Computed values

With r²SCAN, we obtain for wurtzite GaN doped with 16.7% Er on the cation sites (fully relaxed Ga40Er8N48 supercell, one special quasi-random structure) (remark: not checked against measurements) an open-circuit longitudinal sound velocity along the c axis of 6.67 km/s. Calculations on a He interstitial defect in nickel monosilicide (NiSi) (space group Pnma) (ground-state configuration, 4 Si and 6 Ni around He, gaseous He as reservoir) with r2SCAN+rVV10 on rescaled r2SCAN geometries (remark: not checked against measurements) yield a solution energy without ZPE correction of 3.96 eV and a solution energy including r2SCAN zero-point energy of 4.09 eV. With rev-vdW-DF2, we obtain for an ordered monolayer of the alkyne C12H5F17 (R-C≡CH → RCC* + ½ H2, R = 1H,1H,2H,2H-perfluorodecyl) on clean Mo(110) (1-molecule cell, 2.38 molecules/nm²) (remark: not checked against measurements) a grafting energy per molecule from the vapour onto the ungrafted surface (favourable when negative) of -4.11 eV, an area-normalized reaction energy with respect to the uncoated substrate and the vapor (negative values favorable) of -9.8 eV/nm² and a bare-substrate work function of 4.83 eV. With ωB97M-V//ωB97X-D3(BJ), we obtain for gaseous Ru(OAc) (name: (acetato)ruthenium) (remark: not checked against measurements; not a one-electron transition, so may not be a spectrum's first strong band) an EA_v of 0.74 eV and a vertical detachment energy of the anion of 1.12 eV. With rev-vdW-DF2, we obtain for CH2CN adsorbate on Ni-terminated δ-Ni2Si(100) (lattice axes b < a < c) a minimum adsorbate–surface C–Ni distance of 2.04 Å, a minimum adsorbate–surface N–Ni distance of 1.92 Å, a C-H bond length of the adsorbed species of 1.10 Å, an internal C-C bond length of the adsorbate of 1.40 Å and a C-N bond length of the adsorbed species of 1.18 Å. Calculations on a vacancy on the P sublattice in indium monophosphide (InP) (charge 0, spin 1/2, about D2d symmetry, nucleus: In with 4 P at 2.56 to 2.57 Å, 4.33 Å from the atom with the most spin, mean of 8 alike) with r2SCAN on HSE06 geometries (remark: this charge is never the stable one; a mean over unlike nuclei or directions) yield a site spin magnetisation (Voronoi-cell integration) of 0.009 electrons. Calculations on Si-N bond breaking by aqueous NH4⁺/HF2⁻ etchant in the Si nitride model cluster Si(NHSiH3)2(OH)-NHSiH3 (explicit solvation by 3 extra waters, 1 molar etchant in preassociated form, associative channel) with ωB97M-V/SMD//B3LYP-D4 (remark: this method missed its lab check) yield a relative electronic energy of the pre-reactive complex (separated reactants set to zero) of -28.2 kJ/mol, an electronic energy of TS1 (Si–F bond formation) relative to the isolated reactants of -17.6 kJ/mol, a relative electronic energy of the adduct intermediate (separated reactants set to zero) of -83.1 kJ/mol, an electronic energy of the second transition state (Si–N bond breaking) with respect to the isolated reactants of -61.2 kJ/mol and a ΔE_elec of the product complex vs. separated reactants of -108.8 kJ/mol. With r2SCAN+rVV10//rev-vdW-DF2, we obtain for adsorbed Ti(CH3)(NH)Cl3 on N/Ti-terminated TiN(100) (remark: the same calculation in rev-vdW-DF2 missed its lab check) a formation energy referenced to solid Ti and gas-phase CH4, HCl, NH3 and H2 of -7.09 eV. With scalar-relativistic r2SCAN, we obtain for the Zr + Tl system (two neutral atoms in free space) (lowest-energy state found, with respect to the isolated atoms) (remark: not checked against measurements) a potential energy of interaction with the atoms 0.8 Å apart of 725.0 eV, a potential energy of interaction with the atoms 0.9 Å apart of 443.8 eV and a potential energy of interaction with the atoms 1 Å apart of 279.4 eV. Calculations on the aqueous HF + Si(OH)3(OSiF2(OH)) reaction that gives SiF3(OH) + Si(OH)4 (solutes in molecular (undissociated) form, 1 M in pure water, implicit solvation only) with PBE0-D3(BJ)/SMD//B3LYP-D4 (remark: checked against only a few measurements; the continuum hydrates HF too weakly) yield a Δ_rG(25 °C) of -21.0 kJ/mol. Calculations on the reaction N (adatom) + Ge (top layer) → N (top layer) + Ge (adatom) (an adatom's exchange into the top layer) on clean Ge(001)-2×1 (2.56 nm² cell) with r2SCAN+rVV10 (remark: not checked against measurements) yield an energy change of the reaction of 0.06 eV. Calculations on a C interstitial defect paired with a H interstitial defect in elemental silicon (Si) (minimum-energy configuration at every charge state) with r²SCAN yield a minimum principal component of the elastic dipole tensor for q = 0 (positive = expansive) of -3.8 eV, a P_2 (q = 0), elastic dipole tensor eigenvalue with P_1 ≤ P_2 ≤ P_3 (positive for expansion) of 5.4 eV and a highest principal component of the elastic dipole tensor, P_max (charge state 0, positive for expansion of the host) of 15.4 eV. Calculations on an O atom (bonded to O, and to 2 Rh of the surface) of intact adsorbed O2 on bare Rh(111) (coverage 1.01 per nm²) with RPBE ΔSCF on r2SCAN+rVV10 geometries (remark: not checked against measurements) yield a ΔE_B(O 1s) relative to O bound to 2 H in H2O(g), with the adsorbate-free work function φ added to the Fermi-referenced E_B of -3.60 eV. Calculations on the gas-phase reaction SbMeCl2 → SbCl2 + Me with a collision-limit estimate on r2SCAN-D4//PBE0-D3(BJ) (remark: not checked against measurements) yield a log10(k∞,max/s⁻¹) at 200 °C of -7.1, a log10(k∞,max/s⁻¹) at 300 °C of -2.8 and a log10(k∞,max/s⁻¹) at 400 °C of 0.3. With r2SCAN-D4/SMD//B3LYP-D4, we obtain for the aqueous cleavage of the Hf-N bond of Hf(OH)3-NHHf(OH)3 (a cluster model of the oxidised surface of a nitride of Hf) by H2O2 (keeping its O-O bond) (3 further explicit waters, etchant at 1 mol/L, a path on which the metal first binds the new group) (remark: this method missed its lab check; in ωB97M-V/SMD it lies below a neighboring minimum, so is no barrier from that side; includes the metal's uptake of water; the metal may hold too few waters; forms with a further bridge, which can be much lower, were left out) a Gibbs free energy ΔG at 25 °C of the second transition state, in which the Hf–O bond forms and hydrogen is transferred, referenced to infinitely separated reactants of -181.7 kJ/mol. With HSE, we obtain for substitutional P on the O site in indium gallium zinc oxide (InGaZnO4) (space group P2/m) (Ga and Zn arranged in rows, defect charge +2, total spin 1/2, O position surrounded by 2 Ga and 2 Zn at an average distance of 2.03 Å, approximate point group C1) (remark: this charge is never the stable one) a spin population summed over all Ga atoms of 0.05 electrons, a spin population summed over all In atoms of 0.01 electrons, a spin population summed over all O atoms of 0.33 electrons, a spin population summed over all P atoms of 0.49 electrons and a spin population summed over all Zn atoms of 0.12 electrons. With DD-PBE0, we obtain for hydrogen interstitial (H_i) in amorphous In-Ga oxide with In:Ga = 1:2 (remark: a learned potential made the glass; leaves out levels buried in the valence band) a standard deviation over sites of the occupied Kohn-Sham level of H, charge -1 of 0.19 eV. Calculations on H2O adsorbed on a full inhibitor layer of acetic acid (bound by AcOH + NH2* → C2H3O2* + NH3; 4.3 per nm²) on amorphous Si3N4 with 4.3 NH2 and 4.3 NH per nm² (1.16 nm² cell) with transition-state theory on r2SCAN+rVV10 (remark: this method missed its lab check on layers' densities and losses; one patch of a glass that a learned potential made; the slab has a lower form) yield a k_B T² d ln k_des/dT for molecular desorption at 250 °C of 0.52 eV, a log10(ν_des / s⁻¹) for desorption of the intact molecule at 250 °C of 15.9, a log10 of the first-order rate constant for molecular desorption in s⁻¹ at 150 °C of 9.6, a log10 of the first-order rate constant for molecular desorption in s⁻¹ at 250 °C of 10.8, a log10 of the first-order rate constant for molecular desorption in s⁻¹ at 350 °C of 11.6 and a log10 of the first-order rate constant for molecular desorption in s⁻¹ at 450 °C of 12.2. With r²SCAN, we obtain for a H interstitial defect paired with a H interstitial defect in zinc blende Si0.5Ge0.5 (an ordered alloy, charge 0, C2v symmetry, local vibrational mode: the 3rd highest of 4, mainly a rattling of the whole H2 molecule) a deuterium isotope shift of the vibrational frequency in the harmonic approximation (both defect H atoms replaced by D) of -194.9 cm⁻¹ and a harmonic frequency ratio r = ω(H,H)/ω(D,D) for the doubly deuterated defect of 1.391. With transition-state theory on HSE06-D3(BJ)//r2SCAN+rVV10, we obtain for the reaction H* + H* → H2(g) (recombinative desorption) at two top atoms that surface each other across a trough (Ga-H and N-H) on otherwise adsorbate-free GaN(10-10) surface (1.32 nm² surface cell) (remark: r2SCAN+rVV10 missed its lab check on barriers) a log10 of the rate coefficient for crossing the barrier, in s⁻¹, at 700 °C of 5.9, a log10 of the rate coefficient for crossing the barrier, in s⁻¹, at 900 °C of 7.1 and a log10 of the rate coefficient for crossing the barrier, in s⁻¹, at 1100 °C of 8.0. Calculations on adsorbed MoO2Cl2 on bare Cu(111) (coverage 1.14 per nm², reacted: split into MoO2Cl (on Cu) and Cl (on Cu), 1 Mo-Cl bond opened) with rev-vdW-DF2 (remark: the same calculation in r2SCAN+rVV10 missed its lab check; other products may be lower) yield an adsorption energy of the reacted state relative to the gas-phase molecule (negative if exothermic) of -1.34 eV. Calculations on H at an interstitial site in amorphous In-Ga-Zn oxide (In:Ga:Zn = 2:2:1 at. ratio) (N = 168 atoms, sample 2) with HSE (remark: a learned potential made the glass; the activation energy is too high, to judge by measurements) yield a long-range migration barrier from the lowest-energy site, charge state +1 of 1.60 eV. Calculations on the reaction O-H* + HfCl4 → O-HfCl3* + HCl at a full inhibitor layer of iodoethane (bound by EtI → C2H5* + I*; 1.7 per nm²), less one molecule per cell, on a-HfO2 (6.7 OH/nm²) (surface cell area 1.19 nm², p = 10 Pa) with transition-state theory on rev-vdW-DF2//r2SCAN+rVV10 (remark: not checked against measurements; one patch of a glass that a learned potential made; with estimated vibrations) yield a log10(r_net / s⁻¹) per site at 150 °C, competing reactions neglected of -3.4, a log10(r_net / s⁻¹) per site at 250 °C, competing reactions neglected of -0.2 and a log10(r_net / s⁻¹) per site at 350 °C, competing reactions neglected of 1.9. With rev-vdW-DF2 on r2SCAN+rVV10 geometries, we obtain for H2S/graphene (one molecule, free-standing sheet, one C6 ring missing, 6 rim C replaced by N) (remark: r2SCAN+rVV10 missed its lab check on the few such cases measured; the molecule can also react with the sheet; partly strain, at r2SCAN+rVV10's lattice constant) a permeation TS energy (gas-phase reference) of 0.70 eV. Calculations on an H that isn't a hydroxyl's at an O vacancy holding one H (charge 0; with one electron trapped on metals) in a-In–Ga–Zn–O with cation ratio In:Ga:Zn = 1:2:1 with LAK on r2SCAN geometries (remark: not checked against measurements; a learned potential made the glass; such forms are almost never the stable ones; some sites may ionize in a larger cell) yield a ¹H hyperfine Fermi contact term (13-site average) of 38 MHz, a lowest isotropic hyperfine constant of ¹H across 13 sites of 6 MHz, a maximum isotropic ¹H hyperfine coupling constant over 13 sites of 132 MHz, a 1σ scatter of the ¹H Fermi contact coupling over 13 sites of 38 MHz, an isotropic ¹H hyperfine coupling (mean over the 4 sites where it's bonded to 1 Ga) of 25 MHz and an isotropic ¹H hyperfine coupling (mean over the 3 sites where it's bonded to 1 In and 1 Ga) of 61 MHz. Calculations on the reaction Ru(tmm)(CO)3 → Ru(tmm)(CO)2* + CO (Ru(tmm)(CO)3 = tricarbonyl(trimethylenemethane)ruthenium) at a full inhibitor layer of methanesulfonic acid (bound by MeSO3H + OH* → CH3SO3* + H2O; 0.7 per nm²) on SiOCH model surface of methylated a-SiO2 (2.8 Si-CH3/nm², 1.4 OH/nm²) (1.45 nm² supercell) with HSE06-D3(BJ)//r2SCAN+rVV10 (remark: not checked against measurements; one patch of a glass that a learned potential made; the slab may have a lower form) yield a ΔE_TS (vs. separated reactants) of 1.26 eV, an E_a from the adsorbed state of 1.83 eV, a ΔE_TS = E_TS(with inhibitor) − E_TS(without inhibitor), best site on each surface of 0.11 eV, a final-state energy with products adsorbed, relative to reactants at infinite separation of 1.01 eV and a ΔE_r for non-interacting reactants going to non-interacting products of 1.27 eV. With LDA, we obtain for Be-doped rutile TiO2 with 1 Be replacing Ti and 2 interstitial H per 8 formula units (lowest-energy configuration in the search, zero-stress geometry, symmetry P1, a ≤ b along the parent rutile axes) (remark: the same calculation in r2SCAN+rVV10 missed its lab check; the rutile cell is partly reconstructed; the cell is polar, so this may be a frozen ferroelectric's response; undoped rutile TiO2 comes out much too soft) a soft phonon frequency for polarization along a of 188 cm⁻¹, a soft-mode wavenumber along b of 92 cm⁻¹, a soft-mode frequency along the c axis of 165 cm⁻¹, a Δε_soft/ε_ion along a of 0.20, a soft-mode fraction of the ionic dielectric constant along b of 0.16 and a fractional soft-mode contribution to ε_ion along c of 0.18. With LC-ωPBE-D3(BJ)/SMD//B3LYP-D4, we obtain for the reaction of H3PO4 with the arsenic-doped oxide model cluster Si(OH)3-OAs(OH)2 in water that breaks the Si–O bond (extra explicit waters: 3, etchant: 1 M, mechanism: associative) (remark: this method missed its lab check; in ωB97M-V/SMD it lies below a neighboring minimum, so is no barrier from that side) a relative Gibbs energy of TS2 (hydrogen transfer, 25 °C, separated reactants as zero) of 54.2 kJ/mol. With LDA, we obtain for perovskite CaHfO3 ((001) film at -3% biaxial strain, space group P21/m, pseudocubic axes a ≤ b) (remark: the same calculation in PBEsol on the r2SCAN+rVV10 structure missed its lab check) an optical dielectric constant along the a axis of 4.52, an ion-clamped dielectric constant along b of 4.42 and a high-frequency relative permittivity parallel to the c axis of 4.57. With ωB97M-V//ωB97X-D3(BJ), we obtain for an intermediate of the gas-phase oxidative addition CoCp(CO) + Si2H6 → Co(SiH3)2Cp(CO) (spin triplet, original bonds retained alongside the new ones) (remark: not checked against measurements) a ΔH(298 K) relative to separated reactants of -34.2 kJ/mol. With r2SCAN molecular dynamics, we obtain for one impact of a neutral 8 eV He atom on clean W(100) (incident along the normal, on a line that passes 0.19 Å from W 1.5 Å below the top and 0.21 Å from W 4.7 Å below the top, slab at 0 K, depths below the host's highest atom, negative above it) (remark: one trajectory, not a mean) an E_kin,proj(t = 0.7 fs) of 7.89 eV, an E_kin,proj(t = 4 fs) of 7.64 eV, an E_kin,proj(t = 7.4 fs) of 7.02 eV, an E_kin,proj(t = 11.1 fs) of 5.78 eV, an E_kin,proj(t = 15.3 fs) of 4.02 eV and an E_kin,proj(t = 20.1 fs) of 0.55 eV. Calculations on the Ga-P hydrolysis step in acidic wet etching of GaP (modeled by the GaCl2(H2O)-PH2 cluster) with aqueous H3O⁺ (1 M etchant, +3 explicit H2O, hydrolytic cleavage) with ωB97M-V/SMD//B3LYP-D4 (remark: this method missed its lab check; includes the metal's uptake of water; the metal may hold too few waters) yield a Gibbs energy change ΔG for forming the prereaction complex from the separated reactants at 25 °C of 24.8 kJ/mol, a Gibbs free energy of the first transition state (H transfer) relative to the separated reactants at 25 °C of 62.8 kJ/mol, a Gibbs free energy of the intermediate (bond intact, no new ligand other than water on the metal) relative to the separated reactants at 25 °C of 14.3 kJ/mol, a Gibbs energy of the Ga–P cleavage transition state (TS2) at 25 °C measured from the reactants at infinite separation of 16.2 kJ/mol and a Gibbs free energy of the product complex relative to the separated reactants at 25 °C of 7.1 kJ/mol.